Simulation summary

PET-MAD-S 1.6+D3(BJ) (machine-learned potential) predicts that a free-standing 2D crystal of W<sub>2</sub>Mo<sub>2</sub>S<sub>5</sub>Se<sub>3</sub> (+2.4% uniaxial strain in its plane, at right angles to a shortest lattice vector) has an energy relative to the unstrained structure of 6.606 meV atom⁻¹ and a uniaxial stress (tension positive) of 2.910 N/m. r²SCAN gives InCuGa<sub>2</sub>O<sub>4</sub> (No. 187) (+1.6% biaxial strain in the (10-10) plane) an energy relative to the unstrained structure of 6.509 meV atom⁻¹ and a mean in-plane normal stress in the tension-positive convention of 5.666 GPa. PET-OMat-S (machine-learned potential) gives MgTaNbO6 (P-421m) (-3.6% biaxial strain in the (001) plane, other dimensions held) an energy relative to the unstrained structure of 39.23 meV atom⁻¹ and a mean in-plane normal stress in the tension-positive convention of -16.13 GPa. PET-OMat-S (machine-learned potential) gives ZrSi2N4 (Pm) (-3.6% uniaxial strain along [010]) an energy relative to the unstrained structure of 17.60 meV atom⁻¹ and a uniaxial stress (+ tensile, − compressive) of -12.75 GPa. PET-OMat-S (machine-learned potential) gives TiMo (No. 65) (-0.5% biaxial strain in the (001) plane) an energy relative to the unstrained structure of 0.457 meV atom⁻¹ and a mean in-plane normal stress in the tension-positive convention of -0.934 GPa. PBE+D4 predicts that CaMg<sub>2</sub>As<sub>2</sub> (No. 164) (+1.6% biaxial strain in the (0001) plane) (remark: doubtful: the cell isn't fully relaxed) has an energy relative to the unstrained structure of 4.703 meV atom⁻¹ and a mean in-plane normal stress in the tension-positive convention of 1.887 GPa. PET-OMAD-S (machine-learned potential) predicts that Cu<sub>6</sub>GaSn (No. 25) (+1.6% biaxial strain in the (001) plane, other dimensions held) has an energy relative to the unstrained structure of 5.496 meV atom⁻¹ and a mean in-plane normal stress in the tension-positive convention of 4.082 GPa. MACE-MPA-0 (machine-learned potential) predicts that Cd<sub>2</sub>Zn<sub>6</sub>S<sub>5</sub>Se<sub>3</sub> (No. 156) (+1% biaxial strain in the (11-20) plane) has an energy relative to the unstrained structure of 1.471 meV atom⁻¹ and a mean in-plane normal stress in the tension-positive convention of 1.026 GPa. PET-OMat-S (machine-learned potential) predicts that NbWCN (Pmm2) (-4.5% biaxial strain in the (010) plane, other dimensions held) has an energy relative to the unstrained structure of 134.2 meV atom⁻¹ and a mean in-plane normal stress in the tension-positive convention of -48.49 GPa. SevenNet-l3i5 (machine-learned potential) gives MoFe<sub>2</sub>Al (No. 139) (-1.5% biaxial strain in the (001) plane) (remark: doubtful) an energy relative to the unstrained structure of 2.450 meV atom⁻¹ and a mean in-plane normal stress in the tension-positive convention of -1.941 GPa. PET-MAD-S 1.6 (machine-learned potential) gives rutile-type IrO<sub>2</sub> (+2% biaxial strain in the (110) plane) an energy relative to the unstrained structure of 17.61 meV atom⁻¹ and a mean in-plane normal stress in the tension-positive convention of 12.07 GPa. SevenNet-0 (machine-learned potential) predicts that Sc2GaAlO6 (Cm) (+0.75% uniaxial strain along [100]) has an energy relative to the unstrained structure of 0.268 meV atom⁻¹ and a uniaxial stress (+ tensile, − compressive) of 1.018 GPa. r²SCAN gives Cu<sub>2</sub>InGaO<sub>4</sub> (No. 12) (-2% uniaxial strain along [001]) an energy relative to the unstrained structure of 2.848 meV atom⁻¹ and a uniaxial stress (+ tensile, − compressive) of -3.708 GPa. PBE+D3(BJ) gives HfPtS2Se2 (Pm) (+3% shear strain between [010] and [100]) an energy relative to the unstrained structure of 0.878 meV atom⁻¹ and a shear stress τ of 0.438 GPa. PET-MAD-S 1.6 (machine-learned potential) gives Pb₄SSeTe₂ (Pmm2, #25) (biaxially strained by +1.6% in the (001) plane, cell otherwise fixed) an energy relative to the unstrained structure of 4.739 meV atom⁻¹ and a mean in-plane normal stress in the tension-positive convention of 1.440 GPa. PET-MAD-S 1.6 (machine-learned potential) gives MgO (No. 225) (-1.5% uniaxial strain along [111]) an energy relative to the unstrained structure of 2.263 meV atom⁻¹ and a uniaxial stress (+ tensile, − compressive) of -5.285 GPa.